Calculated properties

monoclinic HfO2 (P21/c), Sn on Hf's site next to Ti on Hf's site, charge +1, spin 1/2, about C1 symmetry, nucleus: Sn with 7 O at 2.03 to 2.37 Å, part of the defect, 2.27 Å from the atom with the most spin
functional: HSE06
spin density integrated over the atom's Voronoi cell: -0.004 electrons
site-projected net spin of s character (PAW sphere): -0.002 electrons
local p-channel spin population (PAW-sphere projection): -0.004 electrons
atomic d spin population ρ$_d$ (PAW sphere): -0.002 electrons